According to DFT-PBEsol, tetragonal Mg$_{2}$CuGaSe$_{4}$ (magnesium copper gallium selenide) (No. 82) has a median energy of the optical transitions of 4.951 eV and a hole mass (harmonic mean over directions) of 0.419 m_e.
According to DFT-r2SCAN, beta-MoSi$_{2}$ (No. 180) has a median energy of the optical transitions of 3.285 eV.
According to TM, tetragonal ZnSeO$_{4}$ (No. 88) (+1.5% strain applied along the [100] axis) has a median energy of the optical transitions of 8.990 eV.
At the DFT-PBEsol level, wolframite NbInO$_{4}$ (+1% strain applied along the [010] axis) shows a median energy of the optical transitions of 6.553 eV, an energy relative to the unstrained cell of 0.493 meV/atom and a uniaxial stress, positive in tension of 1.480 GPa.
At the DFT-r2SCAN level, Ag2HgSnS2Se2 (C2) (remark: doubtful) shows a median energy of the optical transitions of 3.266 eV.
According to DFT-r2SCAN, monoclinic Sr$_{2}$SnBr$_{8}$ (strontium tin bromide) (No. 12) has a median energy of the optical transitions of 7.494 eV.
At the DFT-PBEsol level, tetragonal HfZr$_{3}$O$_{8}$ (hafnium zirconium oxide) (No. 121) ((100) biaxial strain, ε = +0.75%) shows a median energy of the optical transitions of 8.106 eV, an energy relative to the unstrained cell of 1.367 meV/atom and a mean in-plane stress, positive in tension of 3.029 GPa.
According to HSE06+BSE, trigonal K$_{6}$OSe$_{2}$ (No. 164) (+1.5% shear, axes [1$\bar{1}$00] and [0001]) has a median energy of the optical transitions of 4.988 eV.
At the HSE06+BSE level, rhombohedral SrAsH (No. 160) ((0001) biaxial strain, ε = +0.75%) shows a median energy of the optical transitions of 3.883 eV.
According to DFT-PBEsol, scheelite-type ZnSrF$_{4}$ ((100) biaxial strain, ε = +0.5%) has a median energy of the optical transitions of 12.89 eV, an energy relative to the unstrained cell of -0.022 meV/atom and a mean in-plane stress, positive in tension of 0.352 GPa.
At the rev-vdW-DF2 level, hexagonal InAl$_{3}$Te$_{4}$ (indium aluminum telluride) (No. 186) shows a median energy of the optical transitions of 3.862 eV and a hole mass (harmonic mean over directions) of 0.277 m_e.
According to DFT-HSE06, monoclinic Mg$_{2}$ZnCdO$_{4}$ (magnesium zinc cadmium oxide) (No. 12) has a median energy of the optical transitions of 10.76 eV.